Compound & Symmetry & System & Method & Remark & Result & experimental value \\
\hline
IrCo$_3$Ni & Cm, no. 8 & - & HSE & - & magnetic moment 1.5 μ_B/atom & - \\
LaY$_5$As$_6$ & C2/m, no. 12 & - & GGA-PBEsol & - & mean atomic volume 25 Å³/atom & - \\
Mg$_2$ZnO$_3$ & Ama2, no. 40 & neutral vacancy on the Zn sublattice, 24-atom cell & r²SCAN & - & mean radial shift ⟨Δr⟩ of the defect's first neighbours (negative if inward) 0.232 angstrom; maximum change in position of a host atom 0.269 angstrom & - \\
KFeF$_3$ & Pm$\bar{3}$m, no. 221 & Ba-on-K substitution, 1 in 8 & r2SCAN+rVV10 & doubtful: the cells may be in different spin or electronic states, so their differences needn't come from the stated change & density of states within about 0.4 eV of the Fermi energy 0.376 states/eV per atom & - \\
ScPdCuSn & F$\bar{4}$3m, no. 216 & Si-on-Sn substitution, 1 in 8 & HSE & doubtful: it includes the strain energy of another functional's geometry & ΔE$_{sub}$ 0.3 eV & - \\
Fe3Co & I4/mmm & neutral Co-on-Fe antisite (site 3 of 3), 32-atom cell, Fe-rich & r²SCAN & doubtful: it includes the strain energy of another functional's geometry & formation energy E$_f$ -0.1 eV & - \\
BaAg2AlSe4 & I222 & - & r2SCAN+SOC & - & density of states within about 0.2 eV of the Fermi energy 0.355 states/eV per atom & - \\
perovskite YRuO$_3$ (001) & - & 7.7 Å film & r²SCAN & doubtful & largest on-site spin moment 1.800 μB & - \\
Ta5Ru6Cu & Immm & neutral Ta vacancy (site 1 of 3), 24-atom cell, from the pure elements & r²SCAN & - & formation energy E$_f$ 2.1 eV & - \\
BaRh$_2$Sb (10$\bar{1}$0) & R$\bar{3}$m, no. 166 & 3.9 Å film & r2SCAN+rVV10 & - & surface energy per unit area 1.3 J/m2 & - \\
ReSTe & P$\bar{1}$, no. 2 & sheet, 3 layers & rVV10 & - & calculated bandgap 0.8 eV & - \\
V$_{12}$Cr$_2$FeRu & I4/mmm, no. 139 & - & SCAN & - & density of states within about 0.4 eV of the Fermi energy 1.073 states/eV per atom & - \\
Cs$_4$KCuO$_2$Se & P4/mmm, no. 123 & Br-on-Se substitution, 1 in 4 & r2SCAN+D4 & - & ΔE$_{sub}$ 0.0 eV & - \\
K$_3$Ta$_2$PbO$_9$ & P$\bar{3}$m1, no. 164 & neutral vacancy on the K sublattice (site 2 of 2), 30-atom cell, from the pure elements & HSE & doubtful: it includes the strain energy of another functional's geometry & formation energy E$_f$ 5.5 eV & - \\
RuRh$_5$Al$_6$ & Immm, no. 71 & Ga-on-Al substitution (next to 6 Rh and 2 Ru), 1 in 12 & PET-OMAD-S (machine-learned potential) & - & ΔE$_{sub}$ 0.7 eV & - \\
ordered AlAs$_{0.75}$Sb$_{0.25}$ & I$\bar{4}$2m, no. 121 & Bi-on-Sb substitution, 1 in 4 & M05 & - & calculated widest DOS gap near the Fermi level E$_F$ 2.548 eV; calculated gap between the highest occupied and lowest unoccupied levels 2.548 eV & - \\
Sc3InAl4N8 & Pm & O substituting for N (site 3 of 8), 4.17% O & DD-r2SCANH & - & calculated widest DOS gap near the Fermi level E$_F$ 2.327 eV; calculated gap between the highest occupied and lowest unoccupied levels 1.149 eV; total spin magnetic moment of the cell 0.998 μB; largest on-site spin moment 0.258 μB & - \\
BaTiO3 & P21/m & Y substituting for Ba, 1 in 6 & DD-r2SCANH & - & calculated widest DOS gap near the Fermi level E$_F$ 3.647 eV; calculated gap between the highest occupied and lowest unoccupied levels 3.091 eV; total spin magnetic moment of the cell 1 μB; largest on-site spin moment 0.649 μB & undoped BaTiO3 (perovskite, P4mm): band gap = 3.3 eV (approximate) \\
TiIrSi & Pnma & - & GGA-PBEsol & - & density of states within about 0.4 eV of the Fermi energy 0.641 states/eV per atom & - \\
CsNaTe & P4/nmm & (100) surface, 5.2 Å film & r2SCAN+D4 & - & calculated bandgap 2.2 eV & - \\
InAu2Sb & Pm & - & GGA-PBEsol & - & density of states within about 0.4 eV of the Fermi energy 0.379 states/eV per atom & - \\
Sc4BiTeSe2 & I-4m2 & - & DFT-LDA & doubtful: it includes the strain energy of another functional's geometry & formation energy per atom -1.3 eV per atom & - \\
IrSbAs (001) & P2$_1$/c, no. 14 & 8.8 Å film & SevenNet-0 (machine-learned potential) & - & surface energy per unit area 0.9 J/m2 & - \\
La2ZnPtO6 & R-3 & (11-20) surface, 8.5 Å film & GGA-PBEsol & - & electron affinity χ 4.8 eV & - \\